[ωB97M-V//ωB97X-D3(BJ)] gas-phase conversion of MoOF4 to MoOF3I via protonolysis by HI with release of HF (remark: this method missed its lab check on activation energies; part of the path wasn't followed, so the barrier may be higher): activation enthalpy ΔH‡ at 298 K for the singlet pathway from isolated reactants = 58.1 kJ/mol
[optB88-vdW//r²SCAN+rVV10] clean Ru(0001) surface, reaction [C6H5N]H* + HfCp(NMe2)3 → [C6H5N]Hf(C5H5)(NMe2)2* + HNMe2 (HfCp(NMe2)3 = (cyclopentadienyl)tris(dimethylamido)hafnium) at a full inhibitor layer of aniline (bound by aniline → C6H6N* + ½ H2; 1.9 per nm²), in-plane cell area 1.57 nm² (remark: not checked against measurements): energy of the transition state with respect to the separated reactants = -0.36 eV, activation barrier from the adsorbed state = 0.87 eV, adsorbed-product state energy with respect to the isolated reactants = -0.91 eV, reaction energy from the separated reactants to the separated products = -0.77 eV